{"compound": "(0001)-oriented α-Al₂O₃ with a hydroxylated surface, 15.3 bridge-bonded OH per nm²", "system": "reaction O-AlMe(OiPr)* + O3 → O-Al(OiPr)(OOOMe)* (oxidant's insertion; following O-H* + AlMe2(OiPr) → O-AlMe(OiPr)* + CH4; the grafted Al is bonded to one O and one OH of the surface), 1.37 nm² slab cell", "method": "r2SCAN+rVV10", "remark": "not checked against measurements; a barrierless path may exist; a higher saddle may lie on the way; a lower path may exist; one determinant describes ozone poorly; the saddle covers only a later part of the step; the saddle covers only part of the step; the saddle may be that of another motion", "ΔE‡_rev [eV]": 2.22}
{"compound": "Si(100)-(2×1), with one F on each dimer atom", "system": "etch step (*Si)SiF3 → *SiF + SiF2(g) (SiF2 leaving; once the site has reacted with 2 F2; Ge in place of one of the site's Si neighbours), 1.18 nm² cell", "method": "ωB97M-V//r2SCAN+rVV10", "remark": "r2SCAN+rVV10 missed its lab check on barriers", "transition-state energy relative to the adsorbed products [eV]": 0.24}
{"compound": "α-cristobalite SiO₂(101) surface with 4.9 single silanol groups/nm²", "system": "reaction O-Al(NMe2)2* + NH3 → O-Al(NH2)(NMe2)* + HNMe2 (co-reactant's ligand exchange; following O-H* + Al(NMe2)3 → O-Al(NMe2)2* + HNMe2; the grafted Al is bonded to one O and one OH of the surface), periodic cell with a 1.63 nm² cross section", "method": "HSE06-D3(BJ)//r2SCAN+rVV10", "remark": "r2SCAN+rVV10 missed its lab check on barriers; a higher saddle may lie on the way; the saddle covers only a later part of the step; the saddle covers only part of the step", "reverse energy barrier from the product state before desorption [eV]": 0.18}
{"compound": "(0001) face of beta-Si₃N₄ carrying 6.0 OH and 6.0 NH groups per square nanometer", "system": "etch step (*N)2(*NH)Si(OH) + HF(g) + H2O(g) → (*N)(*NH)SiF(OH) + *NH + H2O(g) (HF breaking the Si-N back bond (to *N), with H2O as the proton's relay), periodic slab with a lateral area of 1.50 nm²", "method": "RPBE//r2SCAN+rVV10", "remark": "r2SCAN+rVV10 missed its lab check on barriers; a higher saddle may lie on the way; the saddle covers only a later part of the step; the saddle covers only part of the step; the surface is metastable, as it has a lower form", "backward activation energy E_a,b (adsorbed products as reference) [eV]": 0.38}
{"compound": "hydroxylated monoclinic ZrO₂(1̄11) surface with a bridging OH density of 4.5 nm⁻²", "system": "reaction O-H* + ZrCp(NMe2)3 → O-Zr(NMe2)3* + CpH (first ligand exchange), 1.33 nm² slab cell", "method": "HSE06-D3(BJ)//r2SCAN+rVV10", "remark": "r2SCAN+rVV10 missed its lab check on barriers; a higher saddle may lie on the way; the saddle covers only a later part of the step; the saddle covers only part of the step", "energy barrier of the reverse surface reaction, from adsorbed products [eV]": 0.79}
{"compound": "hydroxylated HfO₂ (monoclinic) (1̄11), 2.3 terminal + 2.3 bridging OH/nm^2", "system": "reaction O-GaEt2* + H2O → O-GaEt(OH)* + C2H6 (co-reactant's ligand exchange; following O-H* + GaEt3 → O-GaEt2* + C2H6; the grafted Ga is bonded to one O and one OH of the surface), 1.31 nm² slab cell", "method": "RPBE//r2SCAN+rVV10", "remark": "r2SCAN+rVV10 missed its lab check on barriers; a higher saddle may lie on the way; the barrier may be largely the molecule's release from another site; the saddle covers only a later part of the step; the saddle covers only part of the step", "energy barrier of the reverse surface reaction, from adsorbed products [eV]": 1.86}
{"compound": "O dangling bond (backed by one Si) near the interface of SiO₂ on Si₀.₅Ge₀.₅(001) strained to Si", "system": "5.3 Å into the amorphous SiO2 from interface 1, total charge 0, reaction: O-H + H′2 → O-H′ + HH′", "method": "r²SCAN", "remark": "one path at one site in one model; the products have a lower arrangement; the same calculation in HSE06 missed its lab check", "energy of the transition state relative to the final state [eV]": 2.81}
{"compound": "H-terminated Ge(100)-(2×1) (one H per dimer atom)", "system": "etch step (*Ge)Ge(OH)3 + H2O(g) → *GeH + Ge(OH)4(g) (H2O breaking the last Ge-Ge back bond; once the site has reacted with 2 H2O), periodic slab with a lateral area of 1.28 nm²", "method": "r2SCAN+rVV10", "remark": "this method missed its lab check on barriers; may include the relief of strain in an etched pit", "backward activation energy E_a,b (adsorbed products as reference) [eV]": 1.38}